Simulation summary

| Formula | Case | Method | Remark | Result |
|---|---|---|---|---|
| a free-standing (100) film of 6 cation layers cut from polar orthorhombic (Pca21) ZrO2 | polar axis c, 1×2 cell, bare, doped with 1 La for Zr and 1 interstitial H per 51 Å² cell, dopants in the outermost cation layer | LDA on r2SCAN+rVV10 geometries | not checked against measurements; the doped film is only metastable | solution energy relative to hexagonal La2O3, H2O and monoclinic ZrO2 -2.132 eV per La; vacuum-level step change ΔΔE_vac (doped minus undoped, dopant side minus opposite side) -0.87 eV |
| a free-standing (101) film of 6 cation layers cut from tetragonal (P42/nmc) HfO2 | indexed on a 3.6 × 3.6 × 5.2 Å cell, 1×2 cell, bare, doped with 2 La for Hf and 1 O vacancy per 89 Å² cell, dopants in the middle layers | LDA on r2SCAN+rVV10 geometries | not checked against measurements; the doped film is only metastable | La dopant formation energy with hexagonal La2O3 as source and monoclinic HfO2 as sink 0.099 eV per La; unsigned change in vacuum-level step relative to the undoped film 0.10 eV |
| a free-standing (101) film of 6 cation layers cut from tetragonal (P42/nmc) Hf0.5Zr0.5O2 | indexed on a 3.6 × 3.6 × 5.2 Å cell, Hf and Zr in alternate planes, bare, doped with 1 La for Hf and 1 interstitial H per 45 Å² cell, dopants in the second cation layer | r2SCAN+rVV10 | not checked against measurements; the doped film is only metastable | solution energy relative to hexagonal La2O3, H2O and monoclinic HfO2 -0.161 eV per La; vacuum-level step change ΔΔE_vac (doped minus undoped, dopant side minus opposite side) 0.02 eV |